{"formula": "AgCsCl₄", "sg": "C2/c", "xc": "r2SCAN+rVV10", "nearest-neighbour Ag–Cl distance [Å]": 2.31, "nearest-neighbour Cs–Cl distance [Å]": 3.49}